PBEsol on HSE06 geometries predicts that W on Zr's site in monoclinic ZrO2 in P21/c (charge +1, spin 1/2, about C1 symmetry, nucleus: Zr with 7 O at 2.05 to 2.27 Å, 3.44 Å from the atom with the most spin) (remark: hardly checked against measurements for such a metal; the isotropic part lacks core polarization) has an axial ⁹¹Zr hyperfine coupling b (A∥ = a + 2b) of -1.30 MHz.

PBEsol on HSE06 geometries predicts that Al on Hf's site next to W on Hf's site in HfZrO4 in Pc (polar orthorhombic phase, Hf and Zr in alternate (001) planes, charge -1, spin 1, about C1 symmetry, nucleus: Zr with 7 O at 2.09 to 2.29 Å, 3.38 Å from the atom with the most spin) (remark: hardly checked against measurements for such a metal; the isotropic part lacks core polarization) has an axial ⁹¹Zr hyperfine coupling b (A∥ = a + 2b) of -0.61 MHz.